Simulation summary

When BeTl2GeTe4 (space group I-42m) (I-42m order with 33% unlike pairs) is calculated with LAK (remark: doubtful: it includes the strain energy of another functional's geometry), the relative energy vs. the I-42m ordering with 100% heteroatomic pairs is 61.15 meV per atom.
When PbSi<sub>4</sub>C<sub>7</sub> (space group Amm2, orthorhombic) is calculated with rev-vdW-DF2 (remark: doubtful), the density of electronic states g(E) within roughly 0.4 eV on either side of the Fermi level is 0.307 states/eV per atom.
We ran PBEsol on Ti<sub>2</sub>InC (space group R-3m, rhombohedral) and found that its V/N is 14.7 A^3/atom.
We ran r2SCAN on OsMnBaO<sub>6</sub> (space group P312, trigonal) (-1.5% equibiaxial strain in (0001)) and found that its strain component in the direction normal to (0001) is 1.566 %.